Calculated properties

We ran a collision-limit estimate on CCSD(T)//PBE0-D3(BJ) on the gas-phase reaction TaCl4I → TaCl3I + Cl (remark: not checked against measurements) and found that its maximum possible log10 k∞ at 200 °C, k∞ in s⁻¹ is -20.1, its maximum possible log10 k∞ at 300 °C, k∞ in s⁻¹ is -13.6 and its maximum possible log10 k∞ at 400 °C, k∞ in s⁻¹ is -9.0.